First-principles data

We ran rev-vdW-DF2 on iPrOH adsorbed on bare TiN(100) (molecular adsorbate, areal density 0.86 nm⁻²) and found that its shortest adsorbate–surface O–Ti distance is 2.28 Å.
When O* on clean Ti(0001) (adsorbate loading of 0.84 per nm²) is calculated with RPBE (remark: the slab's magnetism is unchecked), the shortest adsorbate–surface O–Ti distance is 1.95 Å.
When H2O adsorbed on fluorinated anatase TiO2(001), with 4.7 terminal F per nm² (molecular adsorbate, areal density 0.78 nm⁻²) is calculated with r2SCAN+rVV10 (remark: the real surface's reconstruction is left out), the shortest adsorbate–surface O–Ti distance is 2.13 Å, the smallest H-acceptor separation among adsorbate-donated O-H···F hydrogen bonds is 1.97 Å and the largest-magnitude change in O-H bond length on adsorption (signed) is 0.018 Å.
When RuO4/C54-TiSi2(001), clean surface (molecular adsorbate, areal density 0.64 nm⁻²) is calculated with optB88-vdW (remark: partly dissociated, with a bond stretched by over 18%; the thin slab distorts; the surface is metastable, as it has a lower form; at best metastable, as a reacted form is lower in r2SCAN+rVV10; a bond of the surface opens), the shortest adsorbate–surface O–Ti distance is 1.75 Å.